According to PBEsol+DMFT, the strontium chromium nickel phosphide SrCrNiP2 (F222, No. 22) has a largest lasting moment of a d shell in the paramagnet of 0.752 μB, a largest instantaneous moment of a d shell of 2.111 μB and a mass enhancement of the quasiparticles of 1.567.

At the PBEsol+DMFT level, the intermetallic Mn3Co2(001) surface (C2/c, No. 15) (5.8 Å thin film) shows a largest lasting moment of a d shell in the paramagnet of 3.528 μB and a largest instantaneous moment of a d shell of 3.688 μB.

At the PBEsol+DMFT level, rutile-type RuO2 shows a largest lasting moment of a d shell in the paramagnet of 0.668 μB, a largest instantaneous moment of a d shell of 1.668 μB and a mass enhancement of the quasiparticles of 1.686.

At the PBEsol+DMFT level, the Co2Ge3O8(110) surface (C2/m, No. 12) (14.7 Å thin film) shows a largest lasting moment of a d shell in the paramagnet of 2.916 μB and a largest instantaneous moment of a d shell of 2.932 μB.

At the PBEsol+DMFT level, the (001) surface plane of copper manganese selenide Cu4MnSe4 (I-42m, No. 121) (16.7 Å thin film) shows a largest lasting moment of a d shell in the paramagnet of 3.772 μB and a largest instantaneous moment of a d shell of 3.913 μB.

At the PBEsol+DMFT level, the hafnium zirconium niobium nitride Hf2ZrNbN4 (I-4m2, No. 119) shows a largest lasting moment of a d shell in the paramagnet of 0.137 μB, a largest instantaneous moment of a d shell of 1.616 μB and a mass enhancement of the quasiparticles of 1.063.

At the PBEsol+DMFT level, the intermetallic Fe2Ir(010) surface (Cmcm, No. 63) (13.2 Å thin film) (remark: not the ground state) shows a largest lasting moment of a d shell in the paramagnet of 2.031 μB and a largest instantaneous moment of a d shell of 2.489 μB.

At the PBEsol+DMFT level, the ruthenium gold oxide RuAu2O5 (I4mm, No. 107) shows a largest lasting moment of a d shell in the paramagnet of 0.000 μB, a largest instantaneous moment of a d shell of 1.513 μB and a mass enhancement of the quasiparticles of 1.008.